Simulation summary

transition-state theory on r2SCAN+rVV10 predicts that the reaction O-[C4H12NSi]* + MoCl5 → O-MoCl4* + [C4H12NSi]Cl at a full inhibitor layer of bis(dimethylamino)dimethylsilane (bound by SiMe2(NMe2)2 + H* → SiC4H12N* + C2H7N; 0.7 per nm²) on amorphous SiO₂ with a methylated surface, used as a model of SiOCH, having 2.8 Si-CH₃ and 1.4 OH per square nanometer (1.45 nm² cell, gas at 10 Pa) (remark: not checked against measurements; one patch of a glass that a learned potential made; the adsorbed precursor is ionized, so this holds only at about one per cell; the slab may have a lower form; with estimated vibrations) has a log10 of the frequency factor for reaction of the adsorbed molecule in s⁻¹ at 400 °C of 11.8 and a log10 of the first-order rate constant for reaction of the adsorbed species, in s⁻¹, at 400 °C of -9.1.
transition-state theory on r2SCAN+rVV10 predicts that the reaction Ru(chd)(CO)3 → Ru(chd)(CO)3* (between the inhibitors; Ru(chd)(CO)3 = tricarbonyl(1,3-cyclohexadiene)ruthenium) at a full inhibitor layer of butanal (bound by butanal → C4H7O* + ½ H2; 3.8 per nm²), less one molecule per cell, on bare Ru(0001) (1.57 nm² cell, gas at 10 Pa) (remark: not checked against measurements; from a constrained structure, not a true saddle; the inhibitors move aside, over an unknown barrier; the top may be a constrained point on the way into the layer; with estimated vibrations) has a log10 of the frequency factor for reaction of the adsorbed molecule in s⁻¹ at 250 °C of 13.5 and a log10 of the first-order rate constant for reaction of the adsorbed species, in s⁻¹, at 250 °C of 8.1.
transition-state theory on r2SCAN+rVV10 gives the reaction [C5H7O2]* + RuCp2 → C5H5* + [C5H7O2]Ru(C5H5) (RuCp2 = bis(cyclopentadienyl)ruthenium) at a full inhibitor layer of acetylacetone (enol) (bound by Hacac + NH2* → C5H7O2* + NH3; 3.4 per nm²), less one molecule per cell, on amorphous Si₃N₄ surface with 4.3 NH₂ nm⁻² and 4.3 NH nm⁻² (1.16 nm² cell, gas at 10 Pa) (remark: not checked against measurements; from a constrained structure, not a true saddle; its edge-sharing tetrahedra may be unusually reactive; one patch of a glass that a learned potential made; the slab has a lower form; with estimated vibrations) a log10 of the frequency factor for reaction of the adsorbed molecule in s⁻¹ at 250 °C of 11.8 and a log10 of the first-order rate constant for reaction of the adsorbed species, in s⁻¹, at 250 °C of -43.2.